Calculations on HCN on Mo/N-terminated β-Mo2N(001) with RPBE//rev-vdW-DF2 (remark: the same calculation in rev-vdW-DF2 missed its lab check) yield an adsorption energy (negative if bound) of -1.51 eV and a formation energy (against CH4(g), NH3(g) and H2(g)) of 1.69 eV.
Calculations on [CdF4]²⁻(aq) (tetrahedral, singlet) with B3LYP-D4/C-PCM with no outer waters yield a bond length from Cd to F of 2.153 Å.
Calculations on W grown pseudomorphically on clean TiN(111) with Ti termination with RPBE (remark: the same calculation in r2SCAN+rVV10 missed its lab check on wetting; the slab's magnetism may be an artefact) yield an energy per atom to add monolayer 1 from the unstrained bulk metal (negative if it wets) of 0.71 eV, an energy per atom to add monolayer 2 from the unstrained bulk metal of 0.12 eV, an energy per atom to add monolayer 3 from the unstrained bulk metal of 0.40 eV, a change in surface energy from the first monolayer, against the bulk metal of 1.48 J/m² and a binding energy per atom of the first monolayer against free atoms (positive if bound) of 6.94 eV.
Calculations on H interstitial defect in a low-density amorphous InGaZnO4 network (5.53 g cm⁻³) with HISS (remark: a learned potential made the glass; not checked against measurements) yield a standard deviation over sites of the transition level (+1/-1, counting only the hydride at -1) of 0.22 eV.
Calculations on AlEt3 adsorbed on bare α-quartz SiO2(0001), closed by siloxane bridges (coverage 0.70 per nm², intact) with r²SCAN+rVV10 yield a net Bader charge on the adsorbate of 0.03 e and a vacuum level shift on adsorption of 0.21 eV.
With r²SCAN on r²SCAN+rVV10 geometries, we obtain for intact adsorbed CH3 on adsorbate-free Ru (0001) facet (coverage 0.99 per nm²) a work function with the adsorbate of 4.69 eV.
Calculations on the reaction cyclo[C(CH2CH3)(SiH)CHCHCHCH]* → (EtCp)* + SiH* on Ni/Si-terminated NiSi(010) (axes b < a < c) with harmonic transition-state theory on optB88-vdW//rev-vdW-DF2 (remark: the same calculation in rev-vdW-DF2 missed its lab check on barriers) yield a log10 of the forward rate constant in s⁻¹ (200 °C) of 5.7, a log10 of the forward rate constant in s⁻¹ (300 °C) of 7.0, a log10 of the forward rate constant in s⁻¹ (400 °C) of 7.9 and a log10 of the backward rate constant in s⁻¹ (300 °C, per site at unit coverages) of 3.4.
Calculations on HfO2, polar orthorhombic phase (Pca21) ((011) film at 0% biaxial strain, uniform polarization reversal through the tetragonal structure) with DFT-LDA (remark: not checked against measurements) yield a switching barrier of 82.4 meV per formula unit and a spontaneous polarization (half the charge switched along c) of 56.8 μC/cm².
With GGA-PBEsol, we obtain for polar orthorhombic ZrO2 (space group 29) with cation-site La at 6.25% and compensating O vacancies on 1.56% of the O sublattice ((001) film at +3% biaxial strain, one quasi-random Zr30La2O63 cell, single domain, axis 1 the long one and 3 along the polarization as counted from fluorite) (remark: not checked against measurements) a piezoelectric constant e33 of -2.53 C/m², a piezoelectric constant e31 of -4.05 C/m², a piezoelectric constant e32 of -2.60 C/m², a piezoelectric constant e15 of -0.85 C/m² and a piezoelectric constant e24 of 0.31 C/m².
With r²SCAN+rVV10 with PBEsol's Born charges and ε∞, we obtain for perovskite-type SrHfO3 ((110) film at +2% biaxial strain, space group Pnma, pseudocubic axes a ≤ b, single domain at 0 K and fixed strain) (remark: not checked against measurements) a permittivity between fields of ±1 MV/cm (normal to the film) of 26.7, a polarization induced by 1 MV/cm (normal to the film) of 2.27 μC/cm² and an energy density stored at 1 MV/cm (normal to the film) of 1.14 J/cm³.
With ωB97M-V//ωB97X-D3(BJ), we obtain for the gas-phase bond fission of CrO2Cl2 yielding CrO2Cl + Cl (remark: not checked against measurements; unsure, as CCSD(T) disagrees; the double hybrid and the other functionals disagree) a bond dissociation energy at 0 K of 2.74 eV.
With HSE06 hybrid DFT, we obtain for the vacancy-scandium pair (V(N)–Sc(Ga)) in wurtzite GaN (net spin 1 μB at charge 0 and 2 μB at charge -1) (remark: the spin is unsure) a transition level above valence band (0/-1) of 3.10 eV and a transition level below conduction band (0/-1) of 0.11 eV.
With PBE0-D3(BJ)//ωB97X-D3(BJ), we obtain for the reaction SiF2(OSiH3)(g) + e⁻ → SiF(OSiH3)⁺(g) + F(g) + 2e⁻ (remark: not checked against measurements) a thermochemical threshold energy at 0 K of 13.92 eV.
Calculations on an O atom (bonded to 3 In and 1 Zn; 2.75 Å from the defect) at interstitial H (charge -1; as H on metal; nearest metals In at 1.9 Å, In at 1.9 Å, In at 2.1 Å, In at 3.0 Å and In at 3.2 Å) in amorphous indium zinc oxide with an atomic In:Zn ratio of 5:1 with LAK on r²SCAN geometries (remark: such values missed their lab check; a learned potential made the glass; usually not the lowest form at this charge) yield a quadrupole coupling C_Q of ¹⁷O of 2.47 MHz.
Calculations on the gas-phase reaction GeCl4(PMe3) → GeCl4 + PMe3 with a collision-limit estimate on PBE0-D3(BJ) (remark: not checked against measurements) yield a log10 of an upper bound on the high-pressure rate constant in s⁻¹ (200 °C) of 12.9.
Calculations on hydrogen interstitial close to the amorphous SiO2/amorphous InGaZnO4 interface (0.3 Å into the amorphous SiO2 from interface 2, bonded to 1 O at charge +1, bonded to 1 In + 1 Zn at charge -1) with HSE06 hybrid DFT (remark: one site in one model; shallow levels aren't counted; its depth differs with its charge) yield a stable charge across the gap of amorphous InGaZnO4 of 1 e.
Calculations on the wet-etch step in which H3PO4 in water breaks the Ga-P bond of the GaP cluster model GaCl2(H2O)-PH2 (3 further explicit waters, etchant at 1 mol/L, a path on which the metal first binds the new group) with ωB97M-V/C-PCM//B3LYP-D4 (remark: this method missed its lab check; the change with temperature is unreliable; the metal has fewer neighbors than in many solids, so may react far more easily than its film; the metal may hold too few waters; ωB97M-V's barriers on metals are below measured ones) yield a log10 of the Eyring rate per bond in s⁻¹ (80 °C, 1 mol/L of etchant) of 4.8 and a log10 of the Eyring rate per bond in s⁻¹ (160 °C, 1 mol/L of etchant) of 5.2.
With PBE0-D3(BJ)//ωB97X-D3(BJ), we obtain for the gas-phase dissociative ionization e⁻ + GaMe2(StBu) → GaMe(StBu) + CH3⁺ + 2 e⁻ (remark: not checked against measurements) a thermochemical threshold energy at 0 K of 13.02 eV.
With r²SCAN+rVV10, we obtain for (Ca, Ti) co-doped layered hexagonal AlN with 16.7% Ca and 16.7% Ti on the cation sites, layers held flat (stress-free, one quasi-random Al32Ca8Ti8N48 cell) an effective coordination number of N of 4.2 and a mean bond length of N of 1.989 Å.
With r²SCAN molecular dynamics, we obtain for the recoil ejection of F from the surface of Si(100)-(2×1):H surface (one H per dimer atom) after substitution of F for H at 6.8 sites/nm² (kick along the outward normal to the F atom, which has 1 F-Si bond to the surface and is outermost, 1.18 nm² cell at 0 K, one trajectory after a recoil of 6.914 eV) a force pulling the F back (at 6.73 fs) of 4.15 eV/Å, a force pulling the F back (at 14.88 fs) of 3.20 eV/Å, a force pulling the F back (at 25.39 fs) of 1.98 eV/Å, a force pulling the F back (at 36.53 fs) of 1.17 eV/Å, a force pulling the F back (at 53.04 fs) of 0.51 eV/Å and a force pulling the F back (at 72.19 fs) of 0.42 eV/Å.
Calculations on CH2CH2I* on CH2CHCH2-precovered Mo(110), 2.7 CH2CHCH2 nm⁻² (1.12 nm² cell) with RPBE//rev-vdW-DF2 (remark: the same calculation in rev-vdW-DF2 missed its lab check on clean surfaces) yield a formation energy (against CH4(g), HI(g) and H2(g)) of 2.09 eV.
Calculations on gaseous Hf(NEtMe)4 (name: tetrakis(ethylmethylamido)hafnium (TEMAH)) with ωB97M-V//ωB97X-D3(BJ) (remark: more diffuse functions might bind the anion more; the ion is at best metastable) yield a Hf 5d share of the extra electron's orbital in the relaxed anion of 72 %, a Hf 6s share of the extra electron's orbital in the relaxed anion of 14 % and a root-mean-square radius of the extra electron's orbital in the relaxed anion of 2.0 Å.
Calculations on the exchange reaction TiBr4(g) + SiH2Cl2(g) → TiBr3Cl(g) + SiH2BrCl(g) with PBE0-D3(BJ)//ωB97X-D3(BJ) (remark: not checked against measurements) yield a reaction enthalpy at 298 K of 5.0 kJ/mol.
Calculations on an N dangling bond (backed by two Si) near the interface of nitrided SiO2 on Si0.75Ge0.25(110) strained to Si (0.2 Å into the Si0.75Ge0.25 from interface 2) with HISS (remark: one site in one model; shallow levels aren't counted; the defect moves or rebonds away from this site) yield a stable charge with the Fermi level at the VBM of Si0.75Ge0.25 of 1 e and a stable charge with the Fermi level at the CBM of Si0.75Ge0.25 of 0.00 e.